At the PBE level, rhombohedral ScAlO3 (scandium aluminate) (#146) (R3 site ordering, fraction of unlike pairs = 50%) (remark: doubtful: it includes the strain energy of another functional's geometry) shows an energy relative to the R32 order with 75% unlike pairs of -8.021 meV/atom. At the HSEsol level, rhombohedral InAlO3 (#155) (R32 site ordering, fraction of unlike pairs = 12%) (remark: doubtful: it includes the strain energy of another functional's geometry) shows an energy relative to the R32 order with 75% unlike pairs of 7.890 meV/atom.